amorphous SiO2 with 4.1×10¹⁴ OH/cm², reaction O-H* + O-SiHMe2* → (O)2SiMe2* + H2 (later ligand exchange; following O-H* + SiH2Me2 → O-SiHMe2* + H2; the grafted Si is bonded to one O of the surface), A = 1.45 nm² per surface cell | r2SCAN+rVV10 (remark: one patch of a glass that a learned potential made) | νi(TS), lower bound: 898 cm^-1